Task: estimate the vdW-DF3-opt2 result for SnGe7 in No. 121 (remark: doubtful: the cell and its end members may not have kept one structure).
Answer: mixing energy relative to Sn and Ge in the I41/amd structure 14.54 meV atom⁻¹

Q: What does DFT (PBEsol) give for GaIrTaLi in No. 216?
A: The hole conductivity effective mass (directional harmonic mean) is 0.292 m0, the Voigt–Reuss–Hill shear modulus is 92.29 GPa, the VRH Young's modulus is 239.1 GPa, the stiffness matrix element C11 is 261.1 GPa and the stiffness matrix element C12 is 161.4 GPa.

Q: What does r2SCAN+D3(BJ)-ATM give for Al3AgY4 in No. 139?
A: The density of states within about 0.2 eV of the Fermi energy is 0.524 states/eV per atom.

Task: estimate the r2SCAN meta-GGA result for ScSr2SbO6 in No. 87 (under biaxial strain of +1.6% in the (110) plane, other dimensions fixed).
Answer: average nearest-neighbour interatomic distance 2.135 angstrom, minimum first-shell coordination distance d_min of Sc 2.083 angstrom and longest Sc–X distance (X = first-shell neighbor) 2.123 angstrom

Q: What does HSE06 hybrid DFT give for Cs2LiMoF6 in Fm-3m?
A: The largest on-site spin moment is 2.012 μ_B.

Q: What does r2SCAN meta-GGA give for Sc2GeSe4 in No. 227?
A: The electron band mass is 0.63 m0.

Q: What does optB88-vdW give for TiRu2RhAl2 in Cmmm (remark: doubtful: it includes the strain energy of another functional's geometry)?
A: The formation enthalpy is -0.8 eV per atom.

Task: estimate the SOGGA11 result for ZrCu2P2 in No. 164 (keeping the Cu2ZrAs2 lattice).
Answer: density of states within about 0.2 eV of the Fermi energy 0.144 states/eV per atom

Task: estimate the PET-OMat-S (machine-learned potential) result for AuScO2 in No. 194 (biaxially strained by -1% in the (0001) plane).
Answer: directionally averaged lattice thermal conductivity κL at 300 K 15.18 W/(m K), κL (⊥ c, 300 K) 12.86 W/(m K), c-axis component of the lattice thermal conductivity tensor at 300 K 19.82 W/(m K) and average κL at 300 K (isotopically pure) 15.18 W/(m K)

Q: What does PBEsol+DMFT give for PdV2BaO8 in No. 147 (under biaxial strain of +2% in the (11-20) plane, other dimensions fixed)?
A: The computed band-gap energy is 2.5 eV.

Q: What does r2SCAN meta-GGA give for KScO2 in P63/mmc (remark: without LO-TO splitting)?
A: The top zone-centre optical mode is 614 cm⁻¹.

Q: What does r2SCAN meta-GGA give for MgPtTe in F-43m?
A: The formation enthalpy is -0.7 eV per atom.

Q: What does r2SCAN meta-GGA give for Rb2HfBr4I2 in C2/m (+1.2% uniaxial strain along [010])?
A: The computed Eg^dir is 3.178 eV.

Q: What does DFT (PBEsol) give for BiScO3 in No. 9 (biaxially strained by +1.5% in the (100) plane)?
A: The lattice parameter a is 9.772 angstrom, the lattice parameter b is 5.869 angstrom, the lattice constant c is 10.16 angstrom, the calculated density is 7.287 g/cm^3, the average nearest-neighbour interatomic distance is 2.111 angstrom and the minimum first-shell coordination distance d_min of Bi is 2.193 angstrom.

Task: estimate the DFT (PBEsol) result for Sr2RbCsP2 in No. 99.
Answer: formation enthalpy -0.7 eV per atom

Q: What does HSE06 hybrid DFT give for Hf4GeSn3 in No. 215?
A: The computed band-gap energy is 0.4 eV.

Task: estimate the HSE06 hybrid DFT result for CsKAgSb in P21/m (-3.6% biaxial strain in the (001) plane) (remark: without LO-TO splitting).
Answer: top zone-centre optical mode 190 cm⁻¹

Task: estimate the r2SCAN meta-GGA result for Cs2KNaOI2 in Immm (+2.4% biaxial strain in the (001) plane) (remark: without LO-TO splitting).
Answer: top zone-centre optical mode 282 cm⁻¹

Task: estimate the rVV10 result for RuO4 (ruthenium tetroxide) in No. 15 (at 3 gigapascals).
Answer: volume per atom 13 Å³ per atom

Task: estimate the DFT (PBEsol) result for Sr4Ag3LiAs4 in No. 121.
Answer: computed band-gap energy 0.0 eV

Q: What does PET-OMat-S (machine-learned potential) give for NbTaCd4N6 in No. 5?
A: The volume per atom is 15 Å³ per atom.

Q: What does r2SCAN meta-GGA give for Zn3CdS3Se in No. 156?
A: The wavenumber of the lowest-lying optical phonon at the Brillouin zone centre (negative if imaginary) is 40.22 cm⁻¹, the directionally averaged lattice thermal conductivity κL at 300 K is 10.19 W/(m K), the κL (⊥ c, 300 K) is 11.16 W/(m K), the c-axis component of the lattice thermal conductivity tensor at 300 K is 8.261 W/(m K) and the average κL at 300 K (isotopically pure) is 10.65 W/(m K).

Q: What does TASK give for Ga7NSb6 in No. 160?
A: The computed band-gap energy is 0.0 eV.

Q: What does r2SCAN+rVV10 give for Sc2SeS in No. 160?
A: The volume per atom is 19 Å³ per atom.